Simulation summary

1. (110) face of silicon capped with hydrogen atoms, reaction PH3(g) + H* → PH2* + H2(g) (exchange with a surface group; the two bonds swap partners) at a surface Si atom, 1.25 nm² cell: transition-state theory on r²SCAN+rVV10 (remark: not checked against measurements) lg(r/s⁻¹) per free surface site, gas → TS, 1 Torr, 400 °C -12.3, lg(r/s⁻¹) per free surface site, gas → TS, 1 Torr, 600 °C -8.7, lg(r/s⁻¹) per free surface site, gas → TS, 1 Torr, 800 °C -6.4, lg(r/s⁻¹) per free surface site, gas → TS, 1 Torr, 1000 °C -4.8
2. α-cristobalite SiO2(101) with 4.9 ≡Si-OH per nm² (one OH per surface Si bearing it), etch step (*NH)(*O)2SiF + CH3F(g) → (*O)2SiF2···*NH(CH3) (CH3F adding across the Si-N back bond; NH in place of one of the site's O neighbours), 1.63 nm² cell: transition-state theory on ωB97M-V//r²SCAN+rVV10 (remark: r2SCAN+rVV10 missed its lab check on barriers) log10 of the pseudo-first-order rate constant in s⁻¹ per free site, from the gas at 1 Torr and 25 °C -39.4, log10 of the pseudo-first-order rate constant in s⁻¹ per free site, from the gas at 1 Torr and 250 °C -21.8, log10 of the pseudo-first-order rate constant in s⁻¹ per free site, from the gas at 1 Torr and 600 °C -12.2, base-10 logarithm of the forward rate constant in s⁻¹ at 25 °C, with the adsorbed state as the initial state -34.0, base-10 logarithm of the forward rate constant in s⁻¹ at 250 °C, with the adsorbed state as the initial state -14.5, base-10 logarithm of the forward rate constant in s⁻¹ at 600 °C, with the adsorbed state as the initial state -4.1
3. Si0.5Ge0.5(100) 2×1 with a single Cl bonded to each dimer atom, etch step Cl2(g) → Cl (near the surface, with no covalent bond to it) + Cl (on a further Si), with none of the surface's bonds parted (the first reaction of Cl2 near the Si-Si back bond of (*Si)SiCl3; once the site has reacted with 2 Cl2), 1.22 nm² cell: transition-state theory on RPBE//r²SCAN+rVV10 (remark: r2SCAN+rVV10 missed its lab check on barriers; a higher saddle may lie on the way; a lower path may exist; another bond may react more easily; includes the strain of a crowded layer; one random arrangement of the alloy) log10 of the pseudo-first-order rate constant in s⁻¹ per free site, from the gas at 1 Torr and 25 °C -29.8, log10 of the pseudo-first-order rate constant in s⁻¹ per free site, from the gas at 1 Torr and 250 °C -16.0, log10 of the pseudo-first-order rate constant in s⁻¹ per free site, from the gas at 1 Torr and 600 °C -8.5
4. Cl-covered Ge(110), reaction P(SiH3)3(g) + Cl* → P(SiH3)2* + SiH3Cl(g) (exchange with a surface group; the two bonds swap partners) at a surface Ge atom, 1.36 nm² cell: transition-state theory on HSE06-D3(BJ)//r²SCAN+rVV10 (remark: not checked against measurements; includes the strain of a crowded layer) lg(r/s⁻¹) per free surface site, gas → TS, 1 Torr, 300 °C -17.8, lg(r/s⁻¹) per free surface site, gas → TS, 1 Torr, 400 °C -15.3, lg(r/s⁻¹) per free surface site, gas → TS, 1 Torr, 500 °C -13.4, base-10 logarithm of the rate constant (s⁻¹) at 300 °C, with the adsorbed state as the initial state -10.5, base-10 logarithm of the rate constant (s⁻¹) at 400 °C, with the adsorbed state as the initial state -7.5, base-10 logarithm of the rate constant (s⁻¹) at 500 °C, with the adsorbed state as the initial state -5.3